## the Σ37 (610)[001] symmetric tilt grain boundary in rock-salt MgO
r2SCAN results
distance from the center of the largest interstitial hole to the nearest nucleus: 3.16 Å

## Σ67 (776)[1-10] symmetric tilt grain boundary in bcc Mo
r2SCAN results
distance from the center of the largest interstitial hole to the nearest nucleus: 2.16 Å

## Σ43 (335)[1-10] symmetric tilt grain boundary in fcc Cu
r2SCAN results
remark: may depend on the cell's size
distance from the center of the largest interstitial hole to the nearest nucleus: 1.93 Å

## the Σ3 (441)/(225)[1-10] asymmetric tilt grain boundary in fcc Ir
r2SCAN results
distance from the center of the largest interstitial hole to the nearest nucleus: 2.08 Å